Calculated properties

Calculations on SiMe3(NMe2) adsorbed on bare rutile SnO2(110) (coverage 0.78 × 10¹⁴ cm⁻², molecular state) with r2SCAN+rVV10 (remark: not checked against measurements; depends on the slab's thickness; at best metastable, as a reacted form is lower in r2SCAN+rVV10) yield an E$_{ad}$ (negative values indicate attraction to the surface) of -1.82 eV.
With ωB97M-V/SMD//B3LYP-D4, we obtain for the third transition state in the aqueous cleavage of the Si-Ge bond of Si(OSiH3)2(GeH3)-GeH3 (a cluster model of SiGe under its native oxide) by HF (3 further explicit waters, etchant at 1 mol/L, associative path; at this point: H transfer) a central Si atomic charge (IAO) of 1.60 e and an IAO atomic charge on the departing Ge atom of -0.22 e.
Calculations on Ir(111) with adsorbed HfCl$_4$ and no other surface species or termination layer (coverage 0.98 × 10¹⁴ cm⁻², molecular state) with rev-vdW-DF2 (remark: the same calculation in r2SCAN+rVV10 missed its lab check) yield an E$_{ad}$ (negative values indicate attraction to the surface) of -1.83 eV.
With HSE06 ΔSCF on r2SCAN geometries, we obtain for an In atom (with a share of the trapped electrons; neighbours O at 2.09, 2.14, 2.24, 2.31 and 2.59 Å; nearest metal In at 2.82 Å; 3.92 Å from the defect) at interstitial H (charge -1; as a hydroxyl; nearest metals Ga at 2.4 Å, Ga at 2.5 Å, In at 2.6 Å, Ga at 2.7 Å and In at 2.9 Å) in a-In–Ga–Zn–O with cation ratio In:Ga:Zn = 1:4:1 (remark: not checked against measurements; a learned potential made the glass; metals trap two of the electrons, and in HSE06 such forms are almost never as stable as charge +1; includes a lasting rearrangement of the glass; without the cell's charged background, about 0.2 eV higher per unit of positive charge) a core-electron binding energy shift ΔCEBE of In 3d from the In mean in the defect-free film of -0.49 eV.
Calculations on the band of the antisymmetric deformation of GeH3 bonded to Si (4 modes per cell) at the reacting site after the step Ge2H6(g) → GeH3* + GeH3* (at the two atoms of one dimer (bare Si and bare Si)) on Si(001)-(2×1):H surface (termination intact outside the sites involved) (cell area 2.4 nm²) with r2SCAN+rVV10 (remark: not checked against measurements; this method's intensities are noisy on Si and Ge, and weak ones by twofold or more; the product may have lower forms) yield an infrared band strength per cell for out-of-plane polarisation of 2.4 km/mol.
Calculations on the gas-phase reaction Mg(OiPr)2 → Mg(OiPr) + OiPr with a collision-limit estimate on r2SCAN-D4//PBE0-D3(BJ) (remark: not checked against measurements) yield a log10(k∞,max/s⁻¹) at 200 °C of -22.1, a log10(k∞,max/s⁻¹) at 300 °C of -14.9 and a log10(k∞,max/s⁻¹) at 400 °C of -9.8.
With optB88-vdW//r2SCAN+rVV10, we obtain for an inhibitor layer of HCOOH (bound by HCOOH + OH* → CHO2* + H2O) on amorphous HfO$_2$ film surface with an areal OH density of 6.7/nm² (1.19 nm² supercell) (remark: r2SCAN+rVV10 missed its lab check on layers' densities and losses; one patch of a glass that a learned potential made) a reaction energy per added molecule from 5 to 5.9 per nm² of -0.11 eV and a reaction energy per added molecule from 5.9 to 6.7 per nm² of 0.17 eV.
Calculations on the gas-phase electron–NHCl$_2$ collision process yielding the NHCl⁺ fragment ion, a neutral Cl atom and 2 free electrons with B2GP-PLYP-D3(BJ)//ωB97X-D3(BJ) (remark: not checked against measurements; a ground state's spin is unsure) yield a thermodynamic energy threshold E$_{thr}$ at 0 K of 12.32 eV.
Calculations on the reaction Ru(PhEt)(Et-chd·H)* + H2 → Ru(Et-chd·H)(H2)* + PhEt (with further changes of bonds) on methylated amorphous SiO2 (a model of SiOCH), with 2.8 Si-CH3 and 1.4 OH per nm², carrying the product of O-H* + Ru(PhEt)(Et-chd) → O-Ru(PhEt)(Et-chd·H)* (1.45 nm² supercell) with optB88-vdW//r2SCAN+rVV10 (remark: not checked against measurements; a lower path may exist; a structure isn't fully relaxed; an unconfirmed saddle; one patch of a glass that a learned potential made; the saddle may be that of another motion; the slab may have a lower form) yield an activation barrier relative to the adsorbed state of 1.21 eV and a transition-state level, with the zero of energy at the separated reactants of 1.13 eV.
With vdW-DF2, we obtain for BuNH2 adsorbed on Mo(110), with half a layer of O in threefold hollows (2×1) (coverage 0.89 per nm², intact) a shortest bond length between an N atom of the adsorbate and an Mo atom of the surface of 2.44 angstrom.
Calculations on Al at the Σ7 (111) twist grain boundary in fcc Cu (substitutional at Cu site, 0.86 solute atoms/nm²) with PBEsol + Landauer transport (remark: the same calculation in r2SCAN missed its lab check on pure metals' clean boundaries; the solute changed the boundary's structure; may not be converged) yield a change in specific resistance relative to the clean grain boundary of -0.007 fΩ m², a RA of 0.0984 fΩ m², a mean electron reflection probability of 9.89 % and a G/A (Landauer) of 1.005 ×10¹⁵ S/m².
Calculations on monoclinic (P21/c) ZrO2 with uncompensated vacancies on 3.12% of the O sites (clamped to the polar phase's (111) plane at 0% biaxial strain, in its own lowest orientation, Zr32O62 cell) with PBEsol (remark: not checked against measurements; the monoclinic phase is strongly distorted) yield a mean strain-clamped static permittivity, electronic plus ionic of 27.9, a low-frequency clamped dielectric constant normal to the film, long axis at about 55° and twofold axis at about 55° to the normal, normal within its acute angle of 24.0, an average high-frequency dielectric constant ε$_∞$ of 6.03, a lowest principal low-frequency permittivity at constant strain, electronic plus ionic of 18.4, an intermediate principal clamped static permittivity ε^S of 26.0 and a maximum principal value of the clamped static dielectric tensor (constant strain) of 39.3.
Calculations on Tl$_2$Sr [P6$_3$/mmc] (r²SCAN geometry) with HSE06 + Boltzmann transport with a constant mean free path (remark: the same calculation in r2SCAN missed its lab check) yield an apparent carrier concentration from the magnitude of the mean Hall coefficient at 295 K of 0.218 ×10²² cm⁻³ and a Hall mobility per nm of mean free path at 295 K of 6.35 cm2/V·s.
With LDA on r2SCAN+rVV10 geometries, we obtain for the 180° domain wall on (010) in polar orthorhombic (Pca21) Hf0.75Zr0.25O2 (with the tetragonal pattern kept and the polar layers shifted by half a cell, cations ordered with one Zr in each 12-atom cell) (remark: not checked against measurements; the cell's two walls differ) a domain-wall energy of 376.5 mJ/m² and a DW motion barrier for a uniform one-step displacement of the whole wall, O confined to its cation tetrahedron of 144.9 mJ/m².
With r2SCAN+rVV10, we obtain for P42/nmc-phase Hf$_{0.25}$Zr$_{0.75}$O$_2$ whose cation sites are 12.5% Y and whose O sites are 3.12% vacant, the vacancies compensating the dopant (fully relaxed, single Zr$_{21}$Hf$_7$Y$_4$O$_{62}$ SQS) (remark: the tetragonal cell is distorted, and is tetragonal only on average) a ⟨Z*⟩ of Y of 3.97 e, a ⟨Z*⟩ of Zr of 5.36 e, a ⟨Z*⟩ of Hf of 5.26 e and a ⟨Z*⟩ of O of -2.67 e.
Calculations on MoOCl$_4$ adsorbed on a bare anatase TiO$_2$(101) slab (coverage 0.86 per nm², reacted: split into MoOCl3 (on O and Ti) and Cl (on Ti), 1 Mo-Cl bond opened) with ωB97M-V//r2SCAN+rVV10 (remark: not checked against measurements; other products may be lower) yield a reactive chemisorption energy, gas-phase reference (negative = exothermic) of -1.75 eV.
With a collision-limit estimate on CCSD(T)//PBE0-D3(BJ), we obtain for the gas-phase reaction Zr(NMe2)4(NH3) → Zr(NMe2)4 + NH3 (remark: not checked against measurements) a log10(k∞,max/s⁻¹) at 200 °C of 12.7.
With LAK + defect scattering theory, we obtain for C in an interstitial position (C$_{i}$) in CaSi [Cmcm] (remark: not checked against measurements) an orientationally averaged specific residual resistivity (dilute limit) of 74.2 μΩ cm per at.%.
With PBEsol, we obtain for LuPtGe [Pnma] (r2SCAN structure, axes b < a < c) a v$_F$ (Fermi-surface average) of 5.92 ×10⁵ m/s.
With HSE06 on r2SCAN geometries, we obtain for an O atom (neighbours Ga at 1.88 Å (which has 4 O), In at 2.03 Å (5 O), In at 2.11 Å (3 O); 3.15 Å from the defect) at an O vacancy (charge 0; the missing O was bonded to 1 In and 2 Ga; nearest metals In at 1.6 Å, Ga at 1.6 Å, Ga at 2.5 Å, Ga at 3.3 Å and Ga at 3.6 Å) in low-density a-InGaZnO$_4$ model with ρ = 4.75 g·cm⁻³ (remark: such values missed their lab check; a learned potential made the glass; includes a lasting rearrangement of the glass) a ¹⁷O C_Q of 5.15 MHz and a η (EFG) of 0.41.
Calculations on the elementary step CH$_3$CH$_2$CHCH$_2$* + * → CH$_3$CHCHCH$_2$* + H* on Ru(10$\bar{1}$1) with rev-vdW-DF2 (remark: this method missed its lab check) yield a barrier height from the adsorbed reactant to the transition state of 0.13 eV and an energy of the activated complex relative to the reactant in the gas phase of -1.61 eV.
Calculations on a Zn atom (with a share of the trapped electrons; neighbours O at 1.92 and 1.99 Å; nearest metal In at 2.63 Å; 1.77 Å from the defect) at an O vacancy holding one H (charge -1; as H on metal; the missing O was bonded to 1 In and 3 Zn; nearest metals Zn at 1.6 Å, Zn at 1.8 Å, In at 2.0 Å, Zn at 2.1 Å and Zn at 3.5 Å) in amorphous In-Ga-Zn oxide (In:Ga:Zn = 1:1:4) with LAK on r2SCAN geometries (remark: such values missed their lab check; a learned potential made the glass; it may ionize in a larger cell; metals trap two of the electrons, and in HSE06 such forms are almost never as stable as charge +1) yield a C_Q(⁶⁷Zn) of 44.6 MHz and a η (EFG) of 0.43.
Calculations on tetragonal (P42/nmc) ZrO2 with Gd on 6.25% of the cation sites and F on 3.12% of the anion sites (stress-free, one quasi-random Zr30Gd2O62F2 cell) with LDA (remark: not checked against measurements) yield a smallest of the three pseudocubic lattice parameters of 5.054 angstrom, an intermediate-length cell edge in the pseudocubic setting of 5.065 angstrom and a largest pseudocubic lattice parameter of 5.126 angstrom.
Calculations on Si–H oxidation in SiH(SiH$_3$)$_2$–H (Si cluster model) by H$_2$O$_2$(aq) (stepwise oxidative pathway, 1 M etchant, 3 added explicit waters) with ωB97M-V/SMD//B3LYP-D4 (remark: this method missed its lab check) yield an electronic energy of the entrance-channel complex relative to the separated-reactant asymptote of -18.4 kJ/mol, a TS1 electronic energy relative to infinitely separated reactants (Si-O bond forming, 2 H transfers) of 63.7 kJ/mol, an electronic energy ΔE of the addition intermediate referenced to the free reactants of 63.2 kJ/mol, an electronic energy of the second transition state relative to the separated reactants (H-O forms, Si-H breaks and O-O breaks) of 102.1 kJ/mol and an electronic energy change from the isolated reactants to the product complex of -441.7 kJ/mol.